1. In5RhLa (P4/mmm): DFT (r2SCAN) average Bader volume of La 22.9 Å³, average Bader volume of Rh 22.0 Å³, average Bader volume of In 24.8 Å³
2. Tm9Fe10Ge10 (Immm): DFT (r2SCAN) average Bader volume of Tm 15.6 Å³, average Bader volume of Fe 14.2 Å³, average Bader volume of Ge 22.2 Å³
3. RuNiScSi2 (I-4m2): DFT (r2SCAN) average Bader volume of Sc 11.2 Å³, average Bader volume of Ni 13.4 Å³, average Bader volume of Ru 19.8 Å³, average Bader volume of Si 14.4 Å³
4. PdNiLa2Si4 (Amm2): DFT (r2SCAN) average Bader volume of La 21.0 Å³, average Bader volume of Ni 14.9 Å³, average Bader volume of Pd 20.2 Å³, average Bader volume of Si 18.4 Å³
5. CaMn4O6 (P21): r2SCAN+U average Bader volume of Ca 11.2 Å³, average Bader volume of Mn 9.0 Å³, average Bader volume of O 12.6 Å³
6. rock-salt YS (Fm-3m): DFT (r2SCAN) average Bader volume of Y 15.3 Å³, average Bader volume of S 26.9 Å³
7. Zn4AuPd (C2/m): DFT (r2SCAN) average Bader volume of Pd 17.3 Å³, average Bader volume of Au 20.3 Å³, average Bader volume of Zn 12.4 Å³
8. AgCoCr4Se8 (F-43m): DFT (r2SCAN) average Bader volume of Ag 21.7 Å³, average Bader volume of Co 14.7 Å³, average Bader volume of Cr 10.8 Å³, average Bader volume of Se 26.8 Å³
9. ordered W0.5Mo0.5TeSe (P-6m2): r2SCAN+rVV10 average Bader volume of W 14.9 Å³, average Bader volume of Mo 15.5 Å³, average Bader volume of Te 28.8 Å³, average Bader volume of Se 25.1 Å³
10. NiCs3H5 (P4/mbm): DFT (r2SCAN) average Bader volume of Cs 38.8 Å³, average Bader volume of Ni 20.9 Å³, average Bader volume of H 12.6 Å³
11. AlPt2ScBa (I-4m2): DFT (r2SCAN) average Bader volume of Ba 25.0 Å³, average Bader volume of Sc 11.4 Å³, average Bader volume of Pt 33.0 Å³, average Bader volume of Al 10.2 Å³
12. Ce2Te4O11 (C2/c): r2SCAN+U average Bader volume of Ce 17.0 Å³, average Bader volume of Te 18.4 Å³, average Bader volume of O 14.6 Å³
13. Ag2YSbSe4 (P2/m): DFT (r2SCAN) average Bader volume of Ag 19.9 Å³, average Bader volume of Y 15.3 Å³, average Bader volume of Sb 22.1 Å³, average Bader volume of Se 28.8 Å³
14. Cs2TlF6 (Fm-3m): DFT (r2SCAN) average Bader volume of Cs 35.3 Å³, average Bader volume of Tl 13.7 Å³, average Bader volume of F 17.4 Å³
15. MgCuGa5 (P4/mmm): DFT (r2SCAN) average Bader volume of Mg 6.0 Å³, average Bader volume of Cu 14.4 Å³, average Bader volume of Ga 19.8 Å³
16. SnThLi2Se4 (P2/m): r2SCAN+rVV10 average Bader volume of Li 4.2 Å³, average Bader volume of Th 21.9 Å³, average Bader volume of Sn 22.8 Å³, average Bader volume of Se 35.9 Å³
17. Zn4Pt4Sr3 (Immm): DFT (r2SCAN) average Bader volume of Sr 18.7 Å³, average Bader volume of Pt 29.3 Å³, average Bader volume of Zn 16.7 Å³
18. ordered SrI1.5Cl0.5 (C2/m): r2SCAN+rVV10 average Bader volume of Sr 20.1 Å³, average Bader volume of I 53.5 Å³, average Bader volume of Cl 33.2 Å³
19. Al6PdLa (P4/mmm): DFT (r2SCAN) average Bader volume of La 23.6 Å³, average Bader volume of Pd 33.9 Å³, average Bader volume of Al 15.9 Å³
20. Ru2CrMg (P4/mmm): DFT (r2SCAN) average Bader volume of Mg 5.0 Å³, average Bader volume of Cr 9.5 Å³, average Bader volume of Ru 20.3 Å³
21. Mg8ZnAl2 (Immm): DFT (r2SCAN) average Bader volume of Mg 8.8 Å³, average Bader volume of Zn 48.7 Å³, average Bader volume of Al 54.3 Å³
22. SnAu3Sb3 (P-1): r2SCAN+rVV10 average Bader volume of Au 25.1 Å³, average Bader volume of Sn 21.8 Å³, average Bader volume of Sb 27.0 Å³
23. MgScHf2N4 (Imma): DFT (r2SCAN) average Bader volume of Mg 4.8 Å³, average Bader volume of Sc 8.8 Å³, average Bader volume of Hf 10.5 Å³, average Bader volume of N 13.9 Å³
24. Cr2Y5C7 (Cmmm): DFT (r2SCAN) average Bader volume of Y 14.4 Å³, average Bader volume of Cr 12.3 Å³, average Bader volume of C 14.5 Å³